With HSE06, we obtain for the NiAuIn₂ (101̄0) surface in P3̄m1 (3.6 Å film) a density of states within about 0.2 eV of the Fermi level of 0.454 states/eV per atom. With r2SCAN+rVV10, we obtain for MoIr₂Co in I4/mmm a density of states within about 0.2 eV of the Fermi level of 0.533 states/eV per atom, a mean Fermi velocity of 5.003 10⁵ m/s, a spin polarisation near the Fermi level of -8.69 % and a largest spin moment on one atom of 1.782 μB. Calculations on the (010) surface of Ti6O in Cmmm (8.1 Å film) with WC yield a density of states within about 0.2 eV of the Fermi level of 1.417 states/eV per atom. Calculations on a (100) thin film of YIr₂P₂ (about 8 Å thick (on the ordered crystal's own axes)) with PBEsol yield a density of states within about 0.2 eV of the Fermi level of 0.494 states/eV per atom. Calculations on the Pt₄Ag₅ (100) surface in I4/mmm (8.5 Å film) with r2SCAN+SOC yield a density of states within about 0.2 eV of the Fermi level of 0.665 states/eV per atom. With LDA, we obtain for the ZrPd₂Cu (100) surface in Pmmn (9.1 Å film) a density of states within about 0.2 eV of the Fermi level of 0.552 states/eV per atom. Calculations on a (100) thin film of MgRh₂Zn₂ (about 14 Å thick (on the ordered crystal's own axes), with Cd for the outermost Zn) with r2SCAN yield a density of states within about 0.2 eV of the Fermi level of 0.419 states/eV per atom. Calculations on the NiTe (100) surface in I4/m (4.5 Å film) with PBEsol yield a density of states within about 0.2 eV of the Fermi level of 0.816 states/eV per atom. Calculations on the Sr₃CaZn₂ (110) surface in P4/mmm (5.5 Å film) with optB88-vdW (remark: doubtful) yield a density of states within about 0.2 eV of the Fermi level of 0.791 states/eV per atom. Calculations on BaNiSnGe₂ in I4mm with r2SCAN yield a density of states within about 0.2 eV of the Fermi level of 0.386 states/eV per atom. Calculations on Co₃Ni₂ in R3̄m with PBEsol yield a density of states within about 0.2 eV of the Fermi level of 1.122 states/eV per atom, a spin polarisation near the Fermi level of -72.06 %, a shear modulus (Hill average) of 118.3 GPa, a Young's modulus (Hill average) of 304.2 GPa, an elastic constant C11 of 428.4 GPa and an elastic constant C12 of 157.0 GPa. With r2SCAN, we obtain for the VB (110) surface in I4₁/amd (4.2 Å film) a density of states within about 0.2 eV of the Fermi level of 0.588 states/eV per atom. Calculations on the Ca₂Pd (101̄0) surface in P6̄2m (20.5 Å film) with r2SCAN yield a density of states within about 0.2 eV of the Fermi level of 0.475 states/eV per atom. Calculations on the NiIn₆Bi₂ (101̄0) surface in P6̄2m (20.6 Å film) with HISS (remark: doubtful) yield a density of states within about 0.2 eV of the Fermi level of 0.351 states/eV per atom. Calculations on the (010) surface of IrSn4 in Ccce (17.2 Å film) with PBEsol (remark: doubtful) yield a density of states within about 0.2 eV of the Fermi level of 0.447 states/eV per atom. With LDA, we obtain for a two-dimensional (2D) nanosheet of Hf₂ZrNbS₈ in Pm (2 layers) a density of states within about 0.2 eV of the Fermi level of 0.347 states/eV per atom.